DFT results

HfSb2 [I4/mcm], point defect Zr_{Hf}, 1-in-8 replacement by HSE12s => electronic DOS in a window of about ±0.4 eV centered on the Fermi energy 0.235 states/eV per atom
Mg4Pt2Ag(0001) surface [R-3m], 14.2 Å thick layer by LDA+SOC => work function 3.4 eV
Ti2Rh(110) surface [I4/mmm], 10.7 Å thick layer by LDA => work function 4.4 eV
MgZn3Se3Te [R3m], (11-20) surface, 4.1 Å film by HSE06 => calculated min. direct gap 3.450 eV
SnGeSi4 [P3m1], point defect P_{Si} (site 6 of 8), P doping level: 12.5% by r2SCAN => a-axis lattice constant 3.972 Å, length of lattice vector c 19.82 Å, ⟨dNN⟩ (dopant site, 4-fold coordination) 2.502 Å, ΔV_atom/V_atom -0.958 %
RuCo3 [P-3m1], (10-10) surface, 11.1 Å film by r2SCAN => surface energy σ 2.1 J m⁻²
CaBi2O4 [C2/m], (001) surface, 6.1 Å film by WC => E_vac − E_VBM 5.4 eV
MnPd5 [C2/m] by r2SCAN (remark: not the ground state) => bulk elastic modulus 169 GPa
α-SrTa2O6, point defect In_{Sr}, 1-in-4 replacement by HSE06 => a-axis lattice constant 11.11 Å, unit-cell edge length b 7.616 Å, length of lattice vector c 5.590 Å, ⟨dNN⟩ (dopant site, 8-fold coordination) 2.610 Å, ΔV_atom/V_atom -0.386 %
Ag3Al [C2/c], point defect Pd_{Ag} (next to 8 Ag and 4 Al), 1-in-24 replacement by r2SCAN+SOC => electronic DOS in a window of about ±0.4 eV centered on the Fermi energy 0.282 states/eV per atom
Nb5W [Cmmm], point defect V_{Nb} (q = 0) (next to 4 Nb and 4 W), 24-atom supercell by OFR2 => electronic DOS in a window of about ±0.4 eV centered on the Fermi energy 1.193 states/eV per atom
K3V5O14 [P31m], point defect Ti_{V} (4-fold site), 1-in-10 replacement by HSE06 (remark: doubtful: the k-mesh, or the interpolation on it, may be too coarse) => calculated gap between the highest occupied and lowest unoccupied levels 0.520 eV
Mg2Y3Au3Zn(010) surface [Amm2], 6.5 Å thick layer by PET-OMat-S (machine-learned potential) => surface energy σ 1.1 J m⁻²
ScFe5Ga7 [Cm] by r2SCAN+rVV10 => electronic DOS in a window of about ±0.4 eV centered on the Fermi energy 0.428 states/eV per atom, spin polarisation in the vicinity of the Fermi level -17.15 %, highest spin moment of any atom 2.706 Bohr magnetons
ordered Rb0.8K0.2F(100) surface [I4/mmm], 3.9 Å thick layer by PBEsol => conduction band minimum below the vacuum level 0.9 eV
Mg2NH [Fd-3m] by optB88-vdW => CBM effective mass 0.41 mₑ
Zn4Se3Te [Pmm2], Cl substituting for Te, 1 in 4 by HSE06+D3(BJ) (remark: doubtful: it includes the strain energy of another functional's geometry) => energy of substitution 0.6 eV
Sc2Pd [Fd-3m] by r2SCAN+SOC => formation energy -0.7 eV/atom
ScNbFeGe2 [C2/m] by MACE-MPA-0 (machine-learned potential) => θD from the mean sound velocity 392.3 K
Rb2MnI6 [Fm-3m], point defect V_{I} (q = 0), supercell size: 36 atoms, reference: pure elements by PBEsol => defect formation energy 0.5 eV
Nb4ZnSnC2 [P-6m2], neutral Zn-on-Sn antisite, 32-atom cell by optPBE-vdW => electronic DOS in a window of about ±0.4 eV centered on the Fermi energy 0.467 states/eV per atom
BaCo2P4 [I4/mmm], Cu substituting for Co, 1 in 8 by r2SCAN => electronic DOS in a window of about ±0.4 eV centered on the Fermi energy 0.547 states/eV per atom
MnPt3Al2 [P4/mmm] by PBEsol+DMFT => highest long-lived on-site d-electron moment in the paramagnetic (PM) phase 3.875 Bohr magnetons, maximum instantaneous local moment of a d shell 3.974 Bohr magnetons
RhCo3(0001) surface [P6_3/mmc], 8.1 Å thick layer by HSE03 (remark: doubtful: the cells may be in different spin or electronic states, so their differences needn't come from the stated change) => electronic DOS in a window of about ±0.2 eV centered on the Fermi energy 0.394 states/eV per atom, spin polarisation in the vicinity of the Fermi level -39.14 %, highest spin moment of any atom 2.252 Bohr magnetons
Mg2Pd5Al [Pbam] by PBEsol (remark: without LO-TO splitting) => ω_max(Γ) 326 1/cm
In5GaTeSe5 [Cm] by HISS => calculated VBM–CBM gap 1.5 eV
Pb4SnS5 [I4/m] by PBEsol => bulk elastic modulus 60 GPa
Co2CuAl3 [P4/mmm] by BLYP => calculated VBM–CBM gap 0.0 eV
HfIn2(010) surface [Cmmm], 6.7 Å thick layer by AM05 (remark: doubtful) => electronic DOS in a window of about ±0.2 eV centered on the Fermi energy 0.505 states/eV per atom
Ga6P5As [P31m], Si substituting for P (site 2 of 2), 1 in 15 by HSE06 => calculated largest energy gap near the Fermi level 1.749 eV, calculated gap between the highest occupied and lowest unoccupied levels 0.000 eV
Ag3CuIn4Te8 [P-4], Cd substituting for In (site 2 of 3), 1 in 8 by r2SCAN => energy of substitution 0.4 eV
Cu2ZnGeS2Te2 [Fmm2], point defect V_{Ge} (q = 0), 32-atom supercell by r2SCAN => electronic DOS in a window of about ±0.4 eV centered on the Fermi energy 0.356 states/eV per atom